DFT results

With hybrid DFT (HSE06), we obtain for a defect pair of tantalum incorporated on the tin sublattice and zinc incorporated on the tin sublattice (TaSn–ZnSn) in rutile SnO2 [P42/mnm] (most stable configuration of each charge state) (remark: the supercell may bias an open shell's anisotropy; not checked against measurements) a dE_f/dε for biaxial strain in the (001) plane, tension positive, q = 0 of -35 meV/% and a formation energy change per unit tensile strain under [100] uniaxial stress, defect charge 0 of -7 meV/%.
Calculations on a defect pair of aluminum incorporated on the hafnium sublattice and tantalum incorporated on the hafnium sublattice (AlHf–TaHf) in monoclinic HfO2 (most stable configuration of each charge state) with DFT (r2SCAN) (remark: the pair may not be bound; the supercell may bias an open shell's anisotropy; not checked against measurements) yield a biaxial strain coefficient of the formation energy ((001) plane, tensile strain positive) in charge state -2, Fermi energy at the valence-band maximum of 127 meV/% and a ∂E_form/∂ε for [100] uniaxial loading with free lateral relaxation, tensile strain positive, charge -2, Fermi energy at the VBM of -85 meV/%.
With DD-r²SCAN, we obtain for a defect pair of a silicon antisite on the hafnium site and an oxygen vacancy (SiHf–VO) in zircon-type HfSiO4 (most stable configuration of each charge state) (remark: the supercell may bias an open shell's anisotropy; not checked against measurements) a biaxial strain coefficient of the formation energy ((001) plane, tensile strain positive) in charge state -1, Fermi energy at the valence-band maximum of 31 meV/%, a minimum ∂E_form/∂ε over orientations, uniaxial tension along [100] with lateral relaxation, charge state -1, Fermi level at Ev of -16 meV/% and a strain coefficient of the formation energy (tension positive) for uniaxial loading along [100] with free lateral relaxation, most positive over orientations, charge -1, Fermi level at EV of 45 meV/%.
With DD-r²SCAN, we obtain for a defect pair of aluminum incorporated on the silicon sublattice and aluminum incorporated on the silicon sublattice (AlSi–AlSi) in sinoite (Si2N2O) (most stable configuration of each charge state) (remark: the supercell may bias an open shell's anisotropy; not checked against measurements) a dE_f/dε for biaxial strain in the (001) plane, tension positive, q = 0 of -183 meV/% and a formation energy change per unit tensile strain under [100] uniaxial stress, defect charge 0 of -98 meV/%.
Calculations on a defect pair of carbon incorporated on the oxygen sublattice and strontium incorporated on the hafnium sublattice (CO–SrHf) in ordered Hf0.5Zr0.5O2 [Pc] (chemically ordered alloy, most stable configuration at every charge state) with hybrid DFT (HSE06) (remark: the supercell may bias an open shell's anisotropy; not checked against measurements) yield a biaxial strain coefficient of the formation energy ((001) plane, tensile strain positive) in charge state -1, Fermi energy at the valence-band maximum of -234 meV/% and a ∂E_form/∂ε for [100] uniaxial loading with free lateral relaxation, tensile strain positive, charge -1, Fermi energy at the VBM of -77 meV/%.
Calculations on Zn on Ga's site next to interstitial Li in β-Ga2O3 [C2/m] (in its lowest form at each charge) with DD-r²SCAN (remark: the supercell may bias an open shell's anisotropy; not checked against measurements) yield a biaxial strain coefficient of the formation energy ((001) plane, tensile strain positive) in charge state +1, Fermi energy at the valence-band maximum of -246 meV/% and a ∂E_form/∂ε for [100] uniaxial loading with free lateral relaxation, tensile strain positive, charge +1, Fermi energy at the VBM of -145 meV/%.
With DD-r²SCAN, we obtain for a defect pair of germanium incorporated on the aluminum sublattice and lanthanum incorporated on the aluminum sublattice (GeAl–LaAl) in α-Al2O3 [R-3c] (most stable configuration of each charge state) (remark: the supercell may bias an open shell's anisotropy; not checked against measurements) a biaxial strain coefficient of the formation energy ((001) plane, tensile strain positive) in charge state +2, Fermi energy at the valence-band maximum of -481 meV/%, a minimum ∂E_form/∂ε over orientations, uniaxial tension along [100] with lateral relaxation, charge state +2, Fermi level at Ev of -206 meV/% and a strain coefficient of the formation energy (tension positive) for uniaxial loading along [100] with free lateral relaxation, most positive over orientations, charge +2, Fermi level at EV of -143 meV/%.
With hybrid DFT (HSE06), we obtain for nickel incorporated on the aluminum sublattice (NiAl) in rhombohedral AlLaO3 (most stable configuration of each charge state) (remark: rough, as the host's stress is far from linear; the supercell may bias an open shell's anisotropy; not checked against measurements) a biaxial strain coefficient of the formation energy ((001) plane, tensile strain positive) in charge state -1, Fermi energy at the valence-band maximum of -161 meV/% and a ∂E_form/∂ε for [100] uniaxial loading with free lateral relaxation, tensile strain positive, charge -1, Fermi energy at the VBM of -35 meV/%.
Calculations on a defect pair of chlorine incorporated on the oxygen sublattice and lanthanum incorporated on the zirconium sublattice (ClO–LaZr) in monoclinic ZrO2 (most stable configuration of each charge state) with hybrid DFT (HSE06) (remark: the supercell may bias an open shell's anisotropy; unreliable, as a carrier is only weakly bound; not checked against measurements) yield a biaxial strain coefficient of the formation energy ((001) plane, tensile strain positive) in charge state -1, Fermi energy at the valence-band maximum of -500 meV/% and a ∂E_form/∂ε for [100] uniaxial loading with free lateral relaxation, tensile strain positive, charge -1, Fermi energy at the VBM of -116 meV/%.